DFT results

LaYGe (space group No. 139)
functional: DFT (r2SCAN)
volume: 28.7 Å³ per atom

La2ZnSn2 (space group No. 12)
functional: DFT (r2SCAN)
electrons per atom (filled shells, La 5d): 2.3
band centre from the Fermi level (filled shells, La 5d): -1.90 eV
electrons per atom (filled shells, La 4f): 0.1
band centre from the Fermi level (filled shells, La 4f): -1.42 eV
electrons per atom (filled shells, Zn 3d): 9.9
band centre from the Fermi level (filled shells, Zn 3d): -7.46 eV

Li4TiIrO6 (space group No. 5)
functional: DFT (r2SCAN)
mean Bader charge (Li): 0.90 e
mean Bader charge (Ti): 2.28 e
mean Bader charge (Ir): 1.66 e
mean Bader charge (O): -1.26 e

Y6ZnTe5 (space group No. 12)
functional: r2SCAN+rVV10
states at Fermi level with spin-orbit coupling: 0.36 per eV per atom

BaZnPuO5 (space group No. 15)
functional: r2SCAN shifted to the HSE06 gap
calculated onset above band gap: 0.00 eV
onset of direct absorption at 10 per μm: 2.55 eV
direct absorption at 589 nm: 0.00 per μm
efficiency of an ideal solar cell 0.5 μm thick by direct absorption: 11.4 %

CrRh2 (space group No. 139)
functional: DFT (r2SCAN)
states at the Fermi level: 0.99 per eV per atom

BiMnIn2Se6 (space group No. 15)
functional: hybrid DFT (HSE06)
calculated band gap: 0.00 eV

Li4Dy3YS8 (space group No. 166)
functional: r2SCAN shifted to the HSE06 gap
refractive index at 589 nm (across c): 2.48
refractive index at 589 nm (along c): 2.37

Rb2NaPbF6 (space group No. 87)
functional: DFT (r2SCAN)
largest spin moment within a sphere: 0.17 μB

Sr3Ni4In4 (space group No. 217)
functional: DFT (r2SCAN)
colour CIELAB (L*): 78
colour CIELAB (a*): -2
colour CIELAB (b*): 7
colour CIELAB (C*): 7

Sr4PdIn3 (space group No. 25)
functional: DFT (r2SCAN)
interband ε2 (0.5 eV): 34
interband ε2 (0.75 eV): 33
interband ε2 (1 eV): 26
interband ε2 (1.25 eV): 16
interband ε2 (1.5 eV): 19
interband ε2 (2 eV): 10

Rb2PuSi3O9 (space group No. 176)
functional: hybrid DFT (HSE06)
calculated least direct gap: 3.52 eV